Computed values

Compound; Theory; Remark; Result
Al₀.₅₆₂₅Ga₀.₄₃₇₅N/Al₀.₇₅Ga₀.₂₅N heterostructure on Al₀.₅₆₂₅Ga₀.₄₃₇₅N(0001); HSE06 + SOC; -; "electron barrier from the first layer into the second 0.275 eV; theoretical first layer's gap 4.47 eV; theoretical second layer's gap 4.83 eV"
InP/In0.875Al0.125As on InP(001); HSE06 + SOC; -; "electron barrier from the first layer into the second -0.296 eV; hole barrier from the first layer into the second -0.488 eV; theoretical first layer's gap 1.38 eV; theoretical second layer's gap 0.600 eV"
Zn₀.₁₈₇₅Cd₀.₈₁₂₅Se/Cd₀.₅Mg₀.₅S₀.₆₂₅Se₀.₃₇₅ heterostructure on Zn₀.₁₂₅Cd₀.₈₇₅Se(001); HSE06 + SOC; -; "electron barrier from the first layer into the second 0.566 eV; hole barrier from the first layer into the second 0.536 eV; theoretical first layer's gap 1.48 eV; theoretical second layer's gap 2.58 eV"
LaScO₃/KTaO₃ heterostructure on LaScO₃(001); a dielectric-dependent hybrid + SOC; this method failed a lab check: barrier for electrons; electron barrier from the first layer into the second -2.46 eV
In0.5625Ga0.4375As/In0.3125Al0.4375Ga0.25As on InP(001); HSE06 + SOC; -; "electron barrier from the first layer into the second 0.486 eV; hole barrier from the first layer into the second 0.188 eV; theoretical first layer's gap 0.601 eV; theoretical second layer's gap 1.27 eV"
Hg₀.₃₁₂₅Cd₀.₆₈₇₅Te/CdTe heterostructure on CdTe(001); HSE06 + SOC; -; "electron barrier from the first layer into the second 0.405 eV; hole barrier from the first layer into the second 0.168 eV; theoretical first layer's gap 0.693 eV; theoretical second layer's gap 1.27 eV"
In0.1875Al0.125Ga0.6875As/GaAs0.125P0.875 on GaAs(001); HSE06 + SOC; -; "electron barrier from the first layer into the second 0.136 eV; hole barrier from the first layer into the second 0.249 eV; theoretical first layer's gap 1.23 eV; theoretical second layer's gap 1.61 eV"
GaAs/In0.5625Al0.3125Ga0.125P on In0.625Al0.375P(001); HSE06 + SOC; -; "electron barrier from the first layer into the second 0.375 eV; hole barrier from the first layer into the second 0.651 eV; theoretical first layer's gap 1.11 eV; theoretical second layer's gap 2.14 eV"